DFT (r2SCAN) run on Ru3LaB2 (space group P6/mmm) finished: net magnetic moment = 0.00 μB/atom
DFT (r2SCAN) run on U7Si2P (space group Cm) (remark: the magnetic order is undecided) finished: net magnetic moment = 0.55 μB/atom
DFT (r2SCAN) run on YSc2TiN4 (space group I4/mmm) finished: net magnetic moment = 0.00 μB/atom
r2SCAN+rVV10 run on MnCd3Te4 (space group I-42m) finished: net magnetic moment = 0.00 μB/atom
HSEsol run on Al2LiNaTe4 (space group I-4) finished: net magnetic moment = 0.00 μB/atom
DFT (r2SCAN) run on LiTl4GaO4 (space group I-4) finished: net magnetic moment = 0.00 μB/atom
hybrid DFT (HSE06) run on TaCu3SeS3 (space group R3m) finished: net magnetic moment = 0.00 μB/atom
r2SCAN+rVV10 run on aluminum niobate (space group Cmc21) finished: net magnetic moment = 0.00 μB/atom
vdW-DF-cx run on CuBi2Br3 (space group C2/m) finished: net magnetic moment = 0.00 μB/atom
DFT (r2SCAN) run on Ni4BH3 (space group C2/m) finished: net magnetic moment = 0.00 μB/atom
r2SCAN+rVV10 run on CsBeVO4 (space group P63) finished: net magnetic moment = 0.00 μB/atom
DFT (PBEsol) run on LiBO2 (space group I-42d) finished: net magnetic moment = 0.00 μB/atom